According to r2SCAN+rVV10, acetic acid adsorbed on TiN(111), with a full layer of F in the places of the next N (undissociated, 1.08 molecules/nm²) (remark: an idealized termination) has a shortest nonbonded distance from adsorbate C to surface F of 2.74 Å, a largest change in C-O bond length on adsorption of -0.003 Å, a largest change in C-H bond length on adsorption of 0.002 Å and a largest change in O-H bond length on adsorption of 0.001 Å.